Calculated properties

| Crystal | Space group | Case | Method | Remark | Result |
|---|---|---|---|---|---|
| NaLiPo | P4/nmm, #129 | Sb-on-Po substitution, 1 out of 8 | DFT-HSE06 | - | calculated largest energy gap near the Fermi level 1.204 eV; calculated HOMO-LUMO gap 0.000 eV |
| PbSnO₃ | R3c, #161 | - | MACE-MPA-0 (machine-learned potential) | - | G_VRH 57.99 GPa; aggregate Young's modulus Y (VRH) 148.0 GPa; C11 215.9 GPa; C12 97.45 GPa; C13 54.62 GPa; C33 165.8 GPa |
| WC-type ZrTe | - | S-on-Te substitution, 1 out of 18 | DFT-PBEsol | - | density of states within about 0.4 eV of the Fermi energy 0.255 states/eV per atom |
| PrMnGe | P4/nmm, #129 | - | DFT-r2SCAN | - | net magnetic moment μ 2.44 μB per atom |
| IrRh₂In₄ | R3̄m, #166 | (101̄1) surface plane, 11.5 Å thin film | SCAN+rVV10 | - | electron work function 4.33 eV |
| NbW2Mo4 | Fmmm | (110) surface, 3.9 Å film | DFT-PBEsol | - | density of states within about 0.2 eV of the Fermi energy 1.061 states/eV per atom |
| ZnPb₃S₄ | Pm3̄m, #221 | - | DFT-HSE06 | - | calculated bandgap 0.00 eV |
| CdZn₄S₃Te₂ | Imm2, #44 | - | MACE-MPA-0+D3(BJ) (machine-learned potential) | - | bulk modulus B 60 GPa |
| PtCu₃ | P6₃/mmc, #194 | (0001) surface plane, 4.2 Å thin film | TM | doubtful: it includes the strain energy of another functional's geometry | surface energy per unit area 1.98 J/m2 |
| Ba₂MgF₆ | I4/mmm, #139 | (1 0 0) surface plane, 4.0 Å thin film | DFT-r2SCAN | - | calculated E_g^dir 7.345 eV |
| CdInAsS | R3m, #160 | (112̄0) surface plane, 12.7 Å thin film | r2SCAN+SOC | - | ionization energy 5.50 eV |
| CaNiSb₂ | P4/nmm, #129 | - | HISS | doubtful | density of states within about 0.2 eV of the Fermi energy 0.384 states/eV per atom |
| HfTiZnGa | I-4m2 | neutral Ti-on-Ga antisite, 32-atom cell | DFT-PBEsol | - | density of states within about 0.4 eV of the Fermi energy 0.853 states/eV per atom |
| Zn5S2Te3 | I-4m2 | (100) surface, 4.1 Å film | DFT-HSE06 | - | ionization energy 5.63 eV |
| Au₃In₄Sb₂ | Immm, #71 | - | DFT-PBEsol | - | V/N 24.2 Å³ per atom |
| PbO₂ | - | (010)-oriented film, approximately 15 Å thick | DFT-PBEsol | - | lattice parameter a 5.067 angstrom; b lattice parameter 5.478 angstrom; nearest-neighbor distance averaged over all atoms 2.128 angstrom; height difference Δz between the highest and lowest atoms 13.79 angstrom |
| Mg₂CuInSe₄ | Cm, #8 | Zn-on-In substitution, 1 out of 6 | DFT-PBEsol | - | energy of substitution 0.13 eV |
| SnGeTe₂ | Pmc2₁, #26 | freestanding sheet, 3L | DFT-r2SCAN | doubtful | CBM depth below vacuum 3.40 eV |
| Ru₂PtNiAl₄ | P4mm, #99 | In-on-Ru substitution (14-fold site), 1 out of 8 | r2SCAN+rVV10 | - | density of states within about 0.4 eV of the Fermi energy 0.301 states/eV per atom |
| TaIr | I4₁/amd, #141 | Nb-on-Ta substitution, 1 out of 18 | DFT-PBEsol | - | density of states within about 0.4 eV of the Fermi energy 0.604 states/eV per atom |
| Y₂PTe | P6₃/mmc, #194 | (112̄0) surface plane, 10.1 Å thin film | DFT (LDA) | - | electron work function 3.69 eV |
| In₇GaP₄As₄ | Pmm2, #25 | - | AM05 | - | calculated HOMO-LUMO gap 0.134 eV |
| MnPt₁₄Pd | P4/mmm, #123 | neutral Pt vacancy (site 3 of 5), cell size N_atoms = 32 | HISS | - | density of states within about 0.4 eV of the Fermi energy 0.479 states/eV per atom; near-E_F spin polarization -47.09 %; cell spin magnetic moment 25.31 μ_B; largest local magnetic moment (spin contribution) 4.437 μ_B |
| ScSb₃Se₄Te₂ | - | Cd-on-Sb substitution (site 3 of 3) in a sheet, 1 out of 6 | DFT-PBEsol | doubtful | cell spin magnetic moment 0.145 μ_B; largest local magnetic moment (spin contribution) 0.029 μ_B |
| RhAsTe | Pca2₁, #29 | (0 1 0) surface plane, 12.3 Å thin film | HSEsol | - | ionization energy 5.30 eV |
| Cu3AsS4 | I-42m | Mo substituting for As, 1 in 4 | TM | doubtful: it includes the strain energy of another functional's geometry | energy of substitution -0.85 eV |
| MnFe₂CoNi₆ | P2₁/m, #11 | - | PET-OMat-S (machine-learned potential) | - | bulk modulus B 175 GPa |
| Mg₃Zn₂In | - | (110)-oriented film, thickness ≈ 9 Å, indices referred to the ordered cell, Ag substituted for the outermost Mg | DFT-HSE06 | - | electron work function 4.01 eV |
| MgZrSb | P4/nmm, #129 | (0 0 1) surface plane, 14.7 Å thin film | HSE12+SOC | - | calculated bandgap 0.00 eV |
| TiV₃O₈ | Immm, #71 | - | DFT-PBEsol | - | net magnetic moment μ 0.25 μB per atom |
| Pd₅Si | Cmcm, #63 | neutral Pd vacancy (next to 2 Si), cell size N_atoms = 36 | DFT-r2SCAN | - | maximum host-atom displacement Δr_max 0.091 angstrom |
| AgAlSiS₄ | I4̄, #82 | Ni-on-Al substitution, 1 out of 5 | DFT-r2SCAN | - | lattice parameter a 5.703 angstrom; cell parameter along the c axis 9.427 angstrom; doped-site bond distance d_avg, averaged over the 4 nearest neighbours 2.220 angstrom; relative variation of the volume per atom -0.617 % |